First-principles data

Task: estimate the r2SCAN+rVV10 result for Br₂Na₅PS₄ (space group Amm2).
Answer: lowest optical vibration at Γ 54 cm⁻¹, highest vibration at Γ, with the longitudinal shift 566 cm⁻¹ and mean frequency of the polar vibrations 118 cm⁻¹